GeSSeSn [R3m, #160], (112̄0) surface, film thickness 6.0 Å by PBEsol => VBM depth below vacuum 4.44 eV
GaInS₂ [P6₃mc, #186], isolated sheet, number of layers: 2 by LDA (remark: doubtful) => VBM depth below vacuum 5.69 eV
AgCl, (110) film, about 10 Å thick, with Cu for the outermost Ag by HSE06 => VBM depth below vacuum 6.87 eV
AlAsGaN [P3m1, #156], (112̄0) surface, film thickness 5.3 Å by PBEsol => VBM depth below vacuum 5.03 eV
hexagonal lanthanum trichloride [P6₃/m, #176], (0001) surface, film thickness 4.3 Å by HSE06 => VBM depth below vacuum 9.22 eV
Ca₂H₆Os [Fm3̄m, #225], (111) surface, film thickness 8.3 Å by PBE0@PBE => VBM depth below vacuum 5.08 eV
InSeTeY [R3m, #160], (112̄0) surface, film thickness 4.2 Å by AM05 => VBM depth below vacuum 4.79 eV
hexagonal gallium monophosphide, (112̄0) surface, film thickness 9.6 Å by PBE => VBM depth below vacuum 5.42 eV [experiment: GaP (F-43m): ionisation energy 6.01 eV]
BiS₃Sb₃Te₃ [Cm, #8], isolated sheet, 1L by HSE06@PBE (remark: doubtful) => VBM depth below vacuum 5.96 eV
GaInTe₂, isolated sheet by PBEsol (remark: doubtful) => VBM depth below vacuum 5.38 eV
trirutile cobalt(II) tantalate, (001) surface, film thickness 9.0 Å by r2SCAN => VBM depth below vacuum 6.02 eV
Al₂As₂Ga₃P₃ [Imm2, #44], (100) surface, film thickness 7.8 Å by PBE => VBM depth below vacuum 5.16 eV